DFT results

transition-state theory on optB88-vdW//r2SCAN+rVV10 predicts that the reaction [C3H4F3S]* + MoO2Cl2 → Cl* + [C3H4F3S]MoO2Cl at a full inhibitor layer of CF3C2H4SH (bound by CF3C2H4SH + OH* → C3H4SF3* + H2O; 2.7 per nm²), less one molecule per cell, on amorphous Al2O3 with 7.2 OH per nm² (1.11 nm² cell, gas at 10 Pa) (remark: not checked against measurements; an unconfirmed saddle; one patch of a glass that a learned potential made; other bonds change too; the slab has a lower form; with estimated vibrations) has an Arrhenius activation energy of the reaction from the adsorbed state at 400 °C of 0.34 eV, a log10(k/s⁻¹) from the adsorbed state at 400 °C of 10.7 and a base-10 logarithm of the reactive sticking coefficient, 400 °C of 0.0.
transition-state theory on optB88-vdW//r2SCAN+rVV10 gives the reaction RuCp2 → C10H9Ru* + H* (by C-H scission; RuCp2 = bis(cyclopentadienyl)ruthenium) at a full inhibitor layer of aniline (bound by aniline → C6H6N* + ½ H2; 1.9 per nm²) on bare Ru(0001) (1.57 nm² cell, gas at 10 Pa) (remark: not checked against measurements; with estimated vibrations) an Arrhenius activation energy of the reaction from the adsorbed state at 250 °C of 0.44 eV, a log10(k/s⁻¹) from the adsorbed state at 250 °C of 7.8, a log10(k_rev/s⁻¹) at 250 °C of 6.3 and a base-10 logarithm of the reactive sticking coefficient, 250 °C of -0.4.
transition-state theory on optB88-vdW//r2SCAN+rVV10 predicts that the reaction C2F3O2* + H2 → CF3COOH + H* at a full inhibitor layer of CF3COOH (bound by CF3COOH + NH2* → C2O2F3* + NH3; 3.4 per nm²) on amorphous Si3N4 with 4.3 NH2 and 4.3 NH per nm² (1.16 nm² cell, gas at 10 Pa) (remark: r2SCAN+rVV10 missed its lab check on layers' densities and losses; its edge-sharing tetrahedra may be unusually reactive; one patch of a glass that a learned potential made; the slab has a lower form) has an Arrhenius activation energy of the reaction from the adsorbed state at 250 °C of 1.99 eV, a log10(k/s⁻¹) from the adsorbed state at 250 °C of -9.2, a log10(k_rev/s⁻¹) at 250 °C of -2.7, an Arrhenius activation energy for desorption of the gaseous product at 250 °C of 0.87 eV, a log10 of the desorption rate constant of the gaseous product in s⁻¹ at 250 °C of 8.7 and a base-10 logarithm of the reactive sticking coefficient, 250 °C of -21.2.
transition-state theory on optB88-vdW//r2SCAN+rVV10 predicts that the reaction HfCp2Cl2 → Hf(C5H5)2Cl* + Cl* (HfCp2Cl2 = dichlorobis(cyclopentadienyl)hafnium) at a full inhibitor layer of acetic acid (bound by AcOH → C2H3O2* + ½ H2; 7.4 per nm²), less one molecule per cell, on clean W(110) surface (lateral cell area 1.48 nm², under 10 Pa of gas) (remark: not checked against measurements; from a constrained structure, not a true saddle; the inhibitors move aside, over an unknown barrier; with estimated vibrations) has an Arrhenius activation energy of the reaction from the adsorbed state at 250 °C of 1.84 eV, a log10(k/s⁻¹) from the adsorbed state at 250 °C of -5.8 and a lg(rf / s⁻¹) per site, reverse reaction excluded, T = 250 °C of -15.0.